1. polar orthorhombic (Pca21) Hf0.5Zr0.5O2 with Ce on 9.38% of the cation sites, stress-free, one quasi-random Zr15Hf14Ce3O64 cell, uniform polarization reversal through the tetragonal structure: r2SCAN+rVV10 (remark: this method missed its lab check; real films switch at far lower fields) intrinsic coercive field from the path's steepest slope (forward) 11.0 MV/cm, intrinsic coercive field from the path's steepest slope (backward) 10.5 MV/cm
2. Cu/Ru(0001) (single Cu adatom, 0.25 ML N): RPBE (remark: not checked against measurements; the added element's arrangement is assumed) hopping diffusion barrier in the easiest direction 0.220 eV